| formula | method | remark | log10 of the rate constant for desorption in s⁻¹ at 200 °C | log10 of the rate constant for desorption in s⁻¹ at 300 °C | log10 of the rate constant for desorption in s⁻¹ at 400 °C |
|---|---|---|---|---|---|
| Si2H6 adsorbate on (021)-oriented C49 TiSi2 terminated by its Si plane (lattice constants a < c < b) | detailed balance with unit sticking on r2SCAN+rVV10//rev-vdW-DF2 | the same calculation in rev-vdW-DF2 missed its lab check on binding energies | 12.7 | 13.2 | 13.5 |